Simulation summary

Calculations on NpPu2S6Tl2 (C2/m) with DFT-HSE06 yield a calculated band gap of 1.80 eV.

With r2SCAN+rVV10, we obtain for AuBr2Cl4CuRb2 (I4/mmm) a me* of 0.26 m0.

With DFT-r2SCAN, we obtain for Cu4Ge3La2Pd (P-4m2) an elastic stiffness C11 of 169 GPa, an elastic stiffness C12 of 56.5 GPa, an elastic stiffness C13 of 88.1 GPa, an elastic stiffness C33 of 150 GPa, an elastic stiffness C44 of 39.8 GPa and an elastic stiffness C66 of 33.4 GPa.

With r2SCAN+rVV10, we obtain for Nb2Se6Ta (C2/m) a Nb–Se nearest-neighbor distance of 2.56 Å and a Ta–Se nearest-neighbor distance of 2.58 Å.

Calculations on BaRb2SnTe4 (I-42m) with r2SCAN+rVV10 yield an average net Bader charge per Rb atom of 0.77 e, an average net Bader charge per Ba atom of 1.42 e, an average net Bader charge per Sn atom of 0.76 e and an average net Bader charge per Te atom of -0.93 e.

With r2SCAN+U, we obtain for BiCaFe2O6 (R3) a magnitude of the Fe spin magnetic moment with spin-orbit coupling of 3.89 Bohr magnetons, a magnitude of the O spin magnetic moment with spin-orbit coupling of 0.12 Bohr magnetons and a total spin mag. moment incl. SO coupling of 0.98 μB per formula unit.

Calculations on AuNSr2Zn (P21/m) with DFT-r2SCAN yield a bulk modulus K of 50 GPa.

Calculations on BiZr2 (C2/m) with DFT-r2SCAN yield a Re(ε) at 633 nm of 7.6 and an absorptive part ε2 of the complex permittivity for 633 nm light of 24.

Calculations on CaGa3 (P63/mmc) with DFT-r2SCAN yield a Ca 3d projected DOS at the Fermi level (states/eV per Ca atom) of 0.50, a Ga 4s projected DOS at the Fermi level (states/eV per Ga atom) of 0.055 and a Ga 4p projected DOS at the Fermi level (states/eV per Ga atom) of 0.45.

Calculations on CaK2O4Zn2 (C2/m) with r2SCAN shifted to the HSE06 gap yield a n∞ of 1.77, a high-frequency dielectric constant of 3.15, a refractive index at a wavelength of 589 nm of 1.81, an optical anisotropy Δn in the long-wavelength limit of 0.057, a Δn(589 nm) of 0.063 and a reciprocal dispersive power of 25.

With DFT-r2SCAN, we obtain for Mg2NSn (P63/mmc) a color coordinate L* of 82, a colour parameter a* of 2, a CIELAB yellow-blue coordinate b* of 1 and a colour coordinate C* (CIELAB) of 2.

Calculations on C7H15BrN2O (P21) with r2SCAN+rVV10 yield a calculated band gap of 5.28 eV.

Calculations on Cr3V2 (I4/mmm) with DFT-r2SCAN yield a d ln M/d ln V of 3.69 and a K of 117 GPa.

With r2SCAN+U, we obtain for CrMg30O32Zn (P4/mmm) an average volume per atom of 9.4 A^3/atom.

With DFT-HSE06, we obtain for Br8Mn2NaRb3 (P-3m1) a calculated band gap of 4.72 eV.

Calculations on Bi3O7Os (P21) with DFT-r2SCAN yield a me* (13° from [001]) of 0.87 m0, an electron mass parallel to the b-axis of 0.89 m0 and a me* at 13° from the (100) plane normal of 2.1 m0.

With DFT-HSE06, we obtain for Co3MnN4 (I-42m) a calculated energy gap for one spin direction of 0.77 eV.

With DFT-HSE06, we obtain for C4H6CuN6Na2O4 (P2/c) a calculated minimum direct band gap of 3.06 eV.

Calculations on CaCrF5 (C2/c) with r2SCAN+U yield an n-type DOS effective mass of 7.0 m0, an effective density of states in the conduction band at 300 K of 4.6e+20 per cm³, an energy separation to the next conduction band of the same spin of 0.76 eV, a valence-band hole effective mass of 22 m0, a hole density-of-states effective mass of 18 m0 and a 300 K effective density of valence-band states NV of 1.9e+21 per cm³.

Calculations on Cu5Sc4Sr (P4/mmm) with DFT-r2SCAN yield a bulk modulus K of 77 GPa.

Calculations on Cs2BaU2O7 (I4/mmm) with r2SCAN+U yield a calculated minimum direct band gap of 2.44 eV and a calculated band gap with SOC of 2.01 eV.

Calculations on HfSe6V2 (C2/m) with r2SCAN+rVV10 yield an average net Bader charge per Hf atom of 2.01 e, an average net Bader charge per V atom of 1.41 e and an average net Bader charge per Se atom of -0.81 e.

With DFT-r2SCAN, we obtain for SrO2 (strontium peroxide) (C2/c) an n-type DOS effective mass of 2.3 m0, an effective density of states in the conduction band at 300 K of 8.7e+19 per cm³, a spacing of the two lowest CBs of 1.18 eV, a valence-band hole effective mass of 3.7 m0, a hole density-of-states effective mass of 7.7 m0 and a 300 K effective density of valence-band states NV of 5.4e+20 per cm³.

With DFT-r2SCAN, we obtain for LaCu5P3 (Cmcm) an average net Bader charge per La atom of 1.64 e, an average net Bader charge per Cu atom of 0.23 e and an average net Bader charge per P atom of -0.93 e.